Computed values

CaScPt2Al in I-4m2, no. 119, (100)-oriented surface, 6.2 Å film by HSEsol → computed E_gap 0.00 eV
Ca2PtAl3 in P63/mmc, no. 194, B_{i}^{0}, 36-atom cell, from the pure elements by SOGGA → ΔEf 2.03 eV
SrNi3Ge2 in P63/mmc, no. 194 by HSE06 hybrid DFT → computed E_gap 0.00 eV
Rb4KH5 in R-3m, no. 166 by HSE06 hybrid DFT → a-axis lattice constant 4.208 angstrom, lattice parameter c 51.59 angstrom, density 2.430 g/cc, mean nearest-neighbour distance 2.968 angstrom, minimum nearest-neighbour distance 2.906 angstrom
LiYbPb in P-6m2, (11-20) surface, 7.3 Å film by HSE06 hybrid DFT → computed E_gap 0.00 eV
AgCu4 in I4/mmm, no. 139 by GAM (remark: doubtful: it includes the strain energy of another functional's geometry) → formation enthalpy 0.11 eV atom⁻¹
V3B3C in Cmcm, no. 63 by PET-OMat-S (machine-learned potential) → lowest Γ-point phonon frequency excluding acoustic modes (imaginary reported as negative) 137.5 cm-1
K3ScF6 in C2/m by PET-MAD-S 1.6 (machine-learned potential) → cell volume per atom 17.3 Å^3/atom
In2Ga4Te5Se in Cm, no. 8, 2D slab, 1 layer by HISS (remark: doubtful) → VBM depth below vacuum 5.73 eV
La4Zn3Si5 in P-6m2, no. 187, Ag_{Zn} (site 1 of 2), 1 in 9 by r2SCAN+SOC → average DOS within approximately ±0.4 eV of the Fermi level 0.436 states/eV per atom
Ga4Fe4N in I4/mmm, no. 139 by SevenNet-0 (machine-learned potential) → highest Γ-point phonon frequency of the simulation cell 602.5 cm-1
Co3Ga3Ge in R-3m, no. 166, Co_{Ge}^{0}, 28-atom cell by optB88-vdW → average DOS within approximately ±0.4 eV of the Fermi level 0.725 states/eV per atom, spin polarization near the Fermi level -20.23 %, cell spin magnetic moment 5.401 μ_B, largest local magnetic moment (spin contribution) 1.377 μ_B
InSiTe3 in C2/m, no. 12, 2D slab, 2 layers by HSE06+D3 → cleaving energy 0.20 J/m²
Hf4GeC2S in P-6m2, no. 187, Hf_{i}^{0}, 32-atom cell by HSE06 hybrid DFT → average DOS within approximately ±0.4 eV of the Fermi level 0.285 states/eV per atom
Ti2WCo9 in R3m, neutral Ti-on-Co antisite (site 2 of 3), 36-atom cell by DFT (PBEsol) → average DOS within approximately ±0.4 eV of the Fermi level 1.125 states/eV per atom
Hf10PtSb5 in C2, no. 5, Sb_{Hf}^{0} (15-fold site), 32-atom cell by DFT (PBEsol) → average DOS within approximately ±0.4 eV of the Fermi level 0.652 states/eV per atom
Hf3FeRh2 in P4/mmm, no. 123, (101)-oriented surface, 11.9 Å film by r2SCAN meta-GGA → total magnetic moment per atom 0.16 μB per atom
Ni7RhPd2 in C2 by HSEsol (remark: doubtful: the cells may be in different spin or electronic states, so their differences needn't come from the stated change) → ΔH_mix relative to Rh4Pd (Immm) and Ni4Pd (Immm) -37.12 meV/atom
Ag4CuIn in P4/mmm, no. 123 by HSE06 hybrid DFT → computed E_gap 0.00 eV
full-Heusler VRu2Ga, (110)-oriented surface, 8.4 Å film by v2-sregTM → work function 4.70 eV
IrPt3Ni3 in R-3, (0001) surface, 8.6 Å film by HISS (remark: doubtful: it includes the strain energy of another functional's geometry) → surface energy per unit area 1.45 J/m²
SrAu3Sn2 in P-1, no. 2, V_{Au}^{0} (12-fold site), 24-atom cell by HSE06 hybrid DFT → average DOS within approximately ±0.4 eV of the Fermi level 0.294 states/eV per atom
Ti4GeSb7 in Pm, neutral Sb vacancy (site 3 of 7), 24-atom cell, from the pure elements by r2SCAN meta-GGA → ΔEf 1.83 eV
Cu7Al in R-3m, no. 166 by HSE06 hybrid DFT → computed E_gap 0.00 eV
double perovskite Sr2AlTaO6 in Fm-3m, no. 225, Pb_{Ta}, 1 in 4 by HSE06 hybrid DFT (remark: doubtful: the run may have ended in a false, metastable or unconverged electronic or spin state) → computed gap between the highest occupied and lowest unoccupied levels 0.000 eV, largest local magnetic moment (spin contribution) 0.070 μ_B
Th2S2SeH2 in R-3m, no. 166, 2D slab, 3 layers by TASK → electron affinity 4.03 eV
Au6Ag2In in C2/m, no. 12 by HSE12s → computed E_gap 0.00 eV
FeCo3Ge in Cmcm, no. 63, (001)-oriented surface, 4.0 Å film by MS-B86bl (remark: doubtful) → spin polarization near the Fermi level -32.17 %
MnPd14Ga in P4/mmm, no. 123, Zn_{Pd} (site 2 of 5), 1 in 28 by HSE06 hybrid DFT (remark: doubtful) → cell spin magnetic moment 15.21 μ_B
Ta5Ru6Cu in Immm, no. 71, (001)-oriented surface, 19.7 Å film by r2SCAN meta-GGA → computed E_gap 0.00 eV
Bi2CN17 in P1, close pair by DFT-LDA (remark: doubtful) → computed largest gap near EF 0.956 eV
Ta2RuNiSn2 in I-42d, no. 122 by DFT (PBEsol) → elastic stiffness c33 279.0 GPa, elastic stiffness c44 76.85 GPa, ν_VRH 0.305, isotropic aggregate VP 4.930 km s⁻¹, isotropic aggregate VS 2.609 km s⁻¹, Debye temperature from elastic constants 329.1 K